Formula  Symmetry  System  Theory  Remark  Result
MnGe2I6  No. 12  -  mBJ  -  largest single-site spin moment (m_max) 4.342 μB
Ba2SrMn2O8  No. 166  -  PBEsol+U  -  largest single-site spin moment (m_max) 1.853 μB
Ba2RuInO6  No. 225  -  r²SCAN+D3(BJ)-ATM  not the ground state  largest single-site spin moment (m_max) 1.755 μB
CsOsF6  No. 148  +3% strain along [1-100], no Poisson relaxation  GAM  -  largest single-site spin moment (m_max) 2.206 μB; elastic strain energy 1.292 meV per atom; longitudinal stress in uniaxial tension (+) or compression (−) 0.674 GPa